Simulation summary

HSE06 gives the (110) surface of Bi4Ge3O12 (I-43d) (ending in O over half a plane of Bi, O and Ge, from the bulk band edges) a valence band maximum below the vacuum level of 7.34 eV.